Simulation summary

At the B2GP-PLYP-D3(BJ)//ωB97X-D3(BJ) level, dissociative electron attachment to gas-phase POF2 yielding F⁻ and POF (remark: not checked against measurements) shows a thermochemical threshold Eth(0 K) of -0.17 eV.